* the gas-phase reaction ZnMe2 + H2O → ZnMe(OH) + CH4: transition-state theory on PBE0-D3(BJ) (remark: not checked against measurements; the barrier from the reactants' complex may be much higher) log10 of the rate per molecule in s⁻¹ under 100 Pa of the co-reactant (200 °C) -4.3, log10 of the rate per molecule in s⁻¹ under 100 Pa of the co-reactant (300 °C) -2.8, log10 of the rate per molecule in s⁻¹ under 100 Pa of the co-reactant (400 °C) -1.8
* bare bixbyite-type In2O3(111), reaction In(tfac)3* + 3 H* (on O) → In vacancy holding 3 H + In(tfac)3(g) (tfac = trifluoroacetylacetonate) at a top In atom (originally bonded to 5 O), in-plane supercell area: 1.78 nm2: HSE06-D3(BJ)//r²SCAN+rVV10 (remark: not checked against measurements; a state may be metastable; crowded by its periodic images) desorption energy of the etch product 3.68 eV
* hexagonal TaN (space group #187), WC-type, uniaxial tension along [10-11], other stress components relaxed: DFT (r2SCAN) (remark: not checked against measurements) engineering tensile strain at the peak stress 11.7 %
* aqueous [MnCl2(H2O)4]⁺ ion, octahedral geometry, quintet state: ωB97M-V/SMD//B3LYP-D4 with no outer waters Wiberg bond order from Mn to Cl 0.58, Wiberg bond order from Mn to water 0.22
* HfO2:(Al,Nb) in the polar Pca2₁ phase, on 6.25% and 6.25% of cation sites respectively, coherently strained (001) film, -2% biaxial, disorder represented by one Hf28Al2Nb2O64 quasirandom cell, single ferroelectric domain, 1-axis long, 3-axis parallel to the fluorite-referenced polarization: DFT (r2SCAN) (remark: not checked against measurements) elastic constant C11 434 GPa, elastic constant C22 412 GPa, elastic constant C33 423 GPa, elastic constant C23 152 GPa, elastic constant C13 126 GPa, elastic constant C12 182 GPa
* TiF4* + AlCl3* → AlCl3F* + TiF3* on Al3Ti(110) (Al termination): rev-vdW-DF2 (remark: this method puts whole depositions too far uphill) reaction energy (each species adsorbed separately) 0.87 eV
* InGaZnO4 (amorphous, quench rate = 270 K/ps), O atom (bonded to 3 In and 1 Ga at 2.14 to 2.22 Å), quenched, defect-free, sample ID 5: r²SCAN with semicore states (remark: such values missed their lab check; a learned potential made the glass; the sign means little, as η is near 1) quadrupole coupling C_Q of ¹⁷O -1.32 MHz
* gaseous CrO2(OH)⁻, triplet, anion of: hydroxodioxochromium: B2GP-PLYP-D3(BJ)//ωB97X-D3(BJ) (remark: the singlet is spin-contaminated, so the true gap may differ much) electronic energy of the singlet relative to the triplet 0.26 eV
* Rh substituting for Ru in amorphous Ru72B28, site-averaged: DFT (r2SCAN) (remark: not checked against measurements; a learned potential made the glass) substitution energy (against bulk Rh and bulk Ru) -0.13 eV
* Co(0001) at a terrace loading of 1.2 Br/nm², etch step *CoBr + *Br → CoBr2(g) (the Co is an adatom, and takes Br from the terrace), in-plane supercell area: 0.84 nm2: r²SCAN+rVV10 (remark: the saddle may be that of another motion) zero-point correction to the activation barrier -0.02 eV
* O replacing N in the TiN(111)/m-HfO2(001)/TiN(111) MIM stack, 0.8 Å from the electrode surface plane at interface 1, coordinated by 6 Ti, 6.3×10¹³ cm⁻²: LAK (remark: one site in one model; the defect moves or rebonds away from this site; not checked against measurements) formation energy at the electrode's Fermi level (against O2 molecules and N2 molecules) -1.38 eV
* a rearranged form of bare β-Ga2O3(010), after adsorbing 7.3 HBr per nm², 1.37 nm² cell: r²SCAN+rVV10 (remark: a rebuilt layer, which a real surface needn't reach) mean Bader charge (added Br bonded to 1 Ga) -0.53 e, mean Br-Ga bond length (added Br bonded to 1 Ga) 2.347 Å
* gas-phase electron–InHBr collision process yielding the InH⁺ fragment ion, a neutral Br atom and 2 free electrons: CCSD(T)//ωB97X-D3(BJ) (remark: not checked against measurements) thermochemical threshold energy at 0 K 10.15 eV
* 4H-SiC (space group P63mc), interstitial Co, 4H polytype, charge +1, spin 1, about C3v symmetry, nucleus: C with 4 Si at 1.89 to 1.95 Å and 1 Co at 2.29 Å, 2.29 Å from the atom with the most spin, mean of 3 alike: DD-PBE0 on HSE06 geometries isotropic ¹³C hyperfine coupling a 20.9 MHz, axial ¹³C hyperfine coupling b (A∥ = a + 2b) 3.38 MHz, net spin on the atom (in its Voronoi cell) 0.046 electrons
* the aqueous oxidation of the Si-Ge bond of SiH(GeH3)(OH)-GeH3 (a cluster model of SiGe) by H2O2, 3 further explicit waters, etchant at 1 mol/L, multistep oxidation: r²SCAN-D4/SMD//B3LYP-D4 (remark: this method missed its lab check; in ωB97M-V/SMD it lies below a neighboring minimum, so is no barrier from that side) Gibbs energy of the first transition state relative to the separated reactants (Si-O forms and H transfer, 25 °C) 57.8 kJ/mol, Gibbs energy of the second transition state relative to the separated reactants (H transfer, 25 °C) 48.4 kJ/mol
* monoclinic (P21/c) ZrO2 with Mg on 6.25% of the cation sites and compensating vacancies on 3.12% of the O sites, clamped to the polar phase's (001) plane at 0% biaxial strain, in its own lowest orientation, one quasi-random Zr30Mg2O62 cell: r²SCAN+rVV10 mean Born effective charge of Mg 2.25 e, mean Born effective charge of Zr 5.22 e, mean Born effective charge of O -2.60 e